Simulation summary

r2SCAN run on an O vacancy with added F near the interface of amorphous SiO2 on amorphous InGaZnO4, 0.3 Å into the amorphous SiO2 from interface 1 (remark: one site in one model; a nearby site is lower; a lower state of another sort isn't counted; not checked against measurements) finished: binding energy (positive if bound) relative to a free F atom (Fermi level at the VBM of amorphous InGaZnO4) = 4.82 eV, binding energy (positive if bound) relative to a free F atom (Fermi level at mid-gap of amorphous InGaZnO4) = 5.57 eV, binding energy (positive if bound) relative to a free F atom (Fermi level at the CBM of amorphous InGaZnO4) = 6.33 eV
RPBE run on HBr on the clean Ti-terminated TiN(111) surface, molecularly adsorbed at 1.08 per nm² (remark: the same calculation in r2SCAN+rVV10 missed its lab check; the slab's magnetism is unchecked; at best metastable, as a reacted form is lower in r2SCAN+rVV10) finished: adsorption energy (negative if bound) = -0.10 eV
transition-state theory on optB88-vdW//r2SCAN+rVV10 run on amorphous TiO2 with 4.1 OH per nm², HfCl4 adsorbed on a full inhibitor layer of butylphosphonic acid (bound by BuPO3H2 + OH* → PC4H10O3* + H2O; 3.4 per nm²), less one molecule per cell,, 1.46 nm² cell, gas at 10 Pa (remark: not checked against measurements; a better pose may have been missed; one patch of a glass that a learned potential made; the reference layer relaxed to a lower form; with estimated vibrations) finished: log10 of the equilibrium fractional coverage by the intact molecule, ignoring reactions (250 °C) = -0.2
harmonic transition-state theory on r2SCAN+rVV10//rev-vdW-DF2 run on *SiIN(CH3)2 → *SiN(CH3)2 + *I on Mo3Si(110) (Si-terminated) (remark: the same calculation in rev-vdW-DF2 missed its lab check on barriers) finished: log10 of the forward rate constant in s⁻¹ (200 °C) = 11.2, log10 of the forward rate constant in s⁻¹ (300 °C) = 11.8, log10 of the forward rate constant in s⁻¹ (400 °C) = 12.2, log10 of the backward rate constant in s⁻¹ (300 °C, per site at unit coverages) = 11.3
RPBE-D3(0) on r2SCAN+rVV10 geometries run on one Se atom on free-standing monolayer 1H-WS2 with one S vacancy in the upper face (remark: r2SCAN+rVV10 missed the one such barrier measured; bonds of the sheet break open; the guest pulls one of the sheet's atoms from its place; partly strain, at r2SCAN+rVV10's lattice constant) finished: energy relative to the free atom (at the transition state for passing through) = 3.11 eV
rev-vdW-DF2 run on gaseous Zn(C13H30N3S)2 (C13H30N3S has SMILES CC(C)(C)N=S(C)(=NC(C)(C)C)[N-]C(C)(C)C), from the crystal with space group C2/c, 2 formula units per primitive cell, an ordered model of a disordered crystal finished: dipole moment = 1.48 D, mean Zn-N bond length = 2.018 Å
RPBE//rev-vdW-DF2 run on C2 adsorbate on the Ni/Si-terminated NiSi(111) slab with a pre-existing Si adlayer of 13.0 atoms nm⁻², supercell area of 1.16 nm² (remark: the same calculation in rev-vdW-DF2 missed its lab check on clean surfaces; the surface itself rearranges) finished: formation energy (against CH4(g) and H2(g)) = 4.87 eV, change in adsorption energy from the clean surface (positive if weaker) = 0.66 eV
r2SCAN with a full core hole run on amorphous multicomponent oxide with In, Ga and Zn cations in a mole ratio of 4:2:3, O atom (neighbours Ga at 1.86 Å (which has 4 O), Ga at 1.90 Å (4 O), In at 2.18 Å (5 O); 2.46 Å from the defect) at an O vacancy (charge 0; the missing O was bonded to 3 In; nearest metals In at 1.6 Å, In at 2.0 Å, In at 2.2 Å, Ga at 3.0 Å and Zn at 3.2 Å) (remark: such values missed their lab check; a learned potential made the glass) finished: shift of the onset of the O K-edge absorption (relative to the same atom without the defect) = -0.23 eV, shift of the centroid of the O K-edge absorption (relative to the same atom without the defect) = -0.03 eV
rev-vdW-DF2 run on carbon atom replacing selenium in a free-standing GaSe monolayer (remark: a lower bound, as the guest's own compounds aren't counted; not checked against measurements) finished: formation energy when neutral (Ga-rich, with C from graphite) = 2.99 eV, formation energy when neutral (Se-rich, with C from graphite) = 4.05 eV
LAK on r2SCAN geometries run on amorphous multicomponent oxide with In, Ga and Zn cations in a mole ratio of 3:1:1, Ga atom (bonded to 5 O; 3.87 Å from the defect) at interstitial H (charge -1; as a hydroxyl; nearest metals In at 2.7 Å, In at 2.7 Å, In at 3.0 Å, In at 3.3 Å and In at 3.5 Å) (remark: such values missed their lab check; a learned potential made the glass; it may ionize in a larger cell; metals trap two of the electrons, and in HSE06 such forms are almost never as stable as charge +1) finished: quadrupole coupling C_Q of ⁷¹Ga = 6.5 MHz
CCSD(T)//PBE0-D3(BJ) run on the gas-phase reaction MoCl4(NCMe)2 → MoCl4(NCMe) + MeCN, NCMe: acetonitrile finished: bond dissociation enthalpy at 298 K = 48.9 kJ/mol
scalar-relativistic r2SCAN run on free pair of neutral lanthanum and platinum atoms, head-on approach along the lowest potential curve found, at the stated c.m. energy (remark: not checked against measurements; r2SCAN's free La atom has a configuration that isn't the lowest in ωB97M-V; lacks spin-orbit coupling, which matters here) finished: distance of closest approach (at 1 eV) = 1.784 Å, distance of closest approach (at 3 eV) = 1.741 Å, distance of closest approach (at 10 eV) = 1.637 Å, distance of closest approach (at 30 eV) = 1.473 Å, distance of closest approach (at 100 eV) = 1.243 Å
r2SCAN-D4//ωB97X-D3(BJ) run on gas-phase ion-pair formation e⁻ + FeCpCl(CO) → FeCpCl⁻ + CO⁺ + e⁻ (remark: not checked against measurements; a ground state's spin is unsure) finished: thermochemical threshold energy at 0 K = 13.59 eV
LAK + Landauer transport run on Σ43 (335)[1-10] symmetric tilt grain boundary in CsCl-type NiAl (remark: the same calculation in r2SCAN missed its lab check on pure metals' clean boundaries; a lower structure may exist; may depend on the cell's size) finished: specific resistance = 0.534 fΩ m², mean electron reflection probability = 36.1 %, Landauer conductance per area = 0.6762 ×10¹⁵ S/m²
transition-state theory on rev-vdW-DF2//r2SCAN+rVV10 run on clean Co(0001) surface, reaction MoO2Cl2 → MoO2Cl* + Cl* at a full inhibitor layer of aniline (bound by aniline → C6H6N* + ½ H2; 2.0 per nm²), less one molecule per cell,, cell footprint 1.47 nm², gas pressure set to 10 Pa (remark: not checked against measurements; from a constrained structure, not a true saddle; the product can fall back, so it assumes a further step that takes 1 s; with estimated vibrations) finished: log10 of the net rate per site in s⁻¹, ignoring competing reactions (250 °C) = 0.5, log10 of the net rate per site in s⁻¹, ignoring competing reactions (400 °C) = 0.4, log10 of the net rate per site in s⁻¹, ignoring competing reactions (550 °C) = 0.3
RPBE//rev-vdW-DF2 run on decomposition of surface-bound CH3CHCHCH2 to surface-bound CH2CHCHCH2 and hydrogen adatom on Rh(211) finished: activation barrier from the adsorbed reactant = 0.32 eV
r2SCAN run on amorphous InGaZnO4 (cooled at 3 K/ps), Ga atom (bonded to 4 O; 3.44 Å from the defect) at an O vacancy holding one H (charge -1; as H on metal; the missing O was bonded to 2 In and 1 Zn; nearest metals In at 1.8 Å, In at 1.8 Å, Zn at 2.0 Å, Ga at 3.0 Å and Ga at 3.4 Å) (remark: not checked against measurements; a learned potential made the glass; metals trap two of the electrons, and in HSE06 such forms are almost never as stable as charge +1; without the cell's charged background, about 0.2 eV higher per unit of positive charge; with the core hole its sign may differ) finished: initial-state Ga 1s binding-energy shift (relative to its element's mean in the defect-free film) = -0.04 eV, initial-state Ga 1s binding-energy shift (relative to the same atom without the defect) = -0.04 eV
r2SCAN+rVV10 run on amorphous Al2O3 surface bearing 7.2 OH groups per nm², reaction [C2H3O2]* + Mo(MeCp)(CO)2(NO) → [C2H3O2]Mo(MeCp)(CO)(NO)* + CO (Mo(MeCp)(CO)2(NO) = dicarbonyl(methylcyclopentadienyl)(nitrosyl)molybdenum) at a full inhibitor layer of acetic acid (bound by AcOH + OH* → C2H3O2* + H2O; 5.4 per nm²), surface cell area 1.11 nm² (remark: not checked against measurements; one patch of a glass that a learned potential made; the reference layer relaxed to a lower form; the slab has a lower form) finished: reaction energy (from the separated reactants to the adsorbed products) = 0.66 eV, reaction energy (from the separated reactants to the separated products) = 0.80 eV
r2SCAN+rVV10//rev-vdW-DF2 run on PF3* -> PF2* + F* on PtSi(011) with Si termination, in the b < a < c setting (remark: not checked against measurements) finished: reaction energy (each species adsorbed separately) = -1.45 eV
B2GP-PLYP-D3(BJ)//ωB97X-D3(BJ) run on gas-phase dissociation Mo(NCMe) → Mo + MeCN, NCMe: acetonitrile (remark: not checked against measurements) finished: bond dissociation energy at 0 K = 0.73 eV
r2SCAN run on added nitrogen atom in amorphous Ru50Ta50, in one cell, at the most stable site, with nearby atoms Ta 2.09, Ta 2.12, Ta 2.13, Ta 2.15, Ru 2.16, Ru 2.40 Å away (remark: a learned potential made the glass) finished: vibrational frequency of N in the fixed host (lowest of three modes) = 370 cm⁻¹, vibrational frequency of N in the fixed host (middle of three modes) = 500 cm⁻¹, vibrational frequency of N in the fixed host (highest of three modes) = 604 cm⁻¹
r2SCAN run on diamond cubic Si (Fd-3m), Pd on Si's site next to interstitial H, charge +1, Cs symmetry, atom: the defect's H, with 1 Si and 1 Pd as neighbours finished: single-atom (Einstein) wavenumber (stiffest axis, with all other atoms held) = 1544 cm-1, single-atom (Einstein) wavenumber (middle axis, with all other atoms held) = 1324 cm-1, single-atom (Einstein) wavenumber (softest axis, with all other atoms held) = 369 cm-1
rev-vdW-DF2//r2SCAN+rVV10 run on AlN(0001) slab in which three of every four top aluminum atoms carry NH2 and the fourth carries NH3, reaction N-H* + MoOCl4 → N-MoOCl3* + HCl, surface cell area 1.00 nm² (remark: not checked against measurements; other bonds change too; the polar slab has an unscreened field) finished: reaction energy (from the separated reactants to the separated products) = -0.53 eV
HSE06 on r2SCAN geometries run on amorphous In-Ga-Zn oxide (In:Ga:Zn = 3:2:1), O atom (bonded to 1 In, 1 Ga and 1 Zn; 2.90 Å from the defect) at an O vacancy (charge 0; the missing O was bonded to 2 In and 2 Ga; nearest metals In at 2.1 Å, In at 2.1 Å, Ga at 2.1 Å, Ga at 2.4 Å and In at 3.5 Å) (remark: such values missed their lab check; a learned potential made the glass) finished: quadrupole coupling C_Q of ¹⁷O = 4.74 MHz
rev-vdW-DF2 run on reaction 2 Ni(CO)4(g) + SiH4(g) → Ni2Si(s) + 8 CO(g) + 2 H2(g) (remark: this method missed its lab check, putting depositions too far uphill) finished: electronic reaction energy = 3.87 eV, reaction free energy with each gas at 1 bar (200 °C) = -0.97 eV, reaction free energy with each gas at 1 bar (300 °C) = -1.89 eV, reaction free energy with each gas at 1 bar (400 °C) = -2.80 eV
HSE06 run on zinc-blende AlP, W_i center, atoms exchanged with reservoirs of the pure elements (remark: a lower state may be missing; a hybrid suits this metal reservoir poorly; not checked against measurements) finished: formation energy with Fermi level in mid gap = 3.85 eV, most stable charge with Fermi level in mid gap = 1 e, formation energy with Fermi level at valence band top (charge +3) = 1.85 eV, formation energy with Fermi level at valence band top (charge +2) = 1.99 eV, formation energy with Fermi level at valence band top (charge +1) = 2.71 eV, formation energy with Fermi level at valence band top (charge 0) = 4.05 eV
r2SCAN run on amorphous In-Ga-Zn oxide (In:Ga:Zn = 5:1:6), Zn atom (bonded to 4 O; 3.42 Å from the defect) at an O vacancy holding one H (charge +1; as H on metal; the missing O was bonded to 2 In and 2 Zn; nearest metals Zn at 2.2 Å, In at 2.2 Å, Zn at 2.6 Å, Zn at 2.6 Å and In at 2.7 Å) (remark: not checked against measurements; a learned potential made the glass; without the cell's charged background, about 0.2 eV higher per unit of positive charge; with the core hole its sign may differ) finished: initial-state Zn 1s binding-energy shift (relative to its element's mean in the defect-free film) = -0.11 eV, initial-state Zn 1s binding-energy shift (relative to the same atom without the defect) = 0.06 eV
rev-vdW-DF2 run on one silver atom incorporated on the aluminum sublattice of RhAl at 4.3 Å below the Al/Rh-terminated (110) face finished: height of Ag above the clean surface's top atoms = -4.30 Å, displacement of Ag from the lattice site = 0.01 Å, distance from Ag to the nearest Rh = 2.66 Å, distance from Ag to the nearest Al = 2.95 Å, Bader charge of Ag = -0.15 e, largest displacement of a host atom = 0.13 Å
RPBE//rev-vdW-DF2 run on (110)-oriented γ-TiAl with Al(N(CH3)2)2F adsorbed on its Al-terminated surface (remark: the same calculation in rev-vdW-DF2 missed its lab check on binding energies) finished: harmonic free energy of adsorption at 10 Pa (200 °C) = 0.01 eV, harmonic free energy of adsorption at 10 Pa (300 °C) = 0.33 eV, harmonic free energy of adsorption at 10 Pa (400 °C) = 0.65 eV
scalar-relativistic MP2 run on an isolated pair of neutral Ge and Os atoms, lowest electronic state found, relative to the separate atoms (remark: not checked against measurements; lacks spin-orbit coupling, which matters here) finished: interaction energy (1.8 Å apart) = -0.854 eV, interaction energy (2 Å apart) = -3.546 eV
r2SCAN+rVV10 run on GaN(0001), with OH on three in four of the top Ga atoms and H2O on the rest, reaction O-H* + MoO2Cl2 → O-MoO2Cl* + HCl (first ligand exchange), 1.05 nm² cell (remark: this method missed its lab check on barriers; a higher saddle may lie on the way; a lower path may exist; other bonds change too; the polar slab has an unscreened field) finished: activation barrier (from the adsorbed state) = 1.77 eV, transition-state energy (relative to the separated reactants) = 0.41 eV, reverse barrier (from the adsorbed products) = 1.03 eV, overall barrier (largest rise from any state to a later one, desorption included) = 1.77 eV
HSE06 on r2SCAN geometries run on amorphous In-Ga-Zn oxide (In:Ga:Zn = 2:1:3), Zn atom (bonded to 4 O at 1.93 to 2.00 Å), defect-free, quenched sample 2 (remark: such values missed their lab check; a learned potential made the glass) finished: quadrupole coupling C_Q of ⁶⁷Zn = 24.0 MHz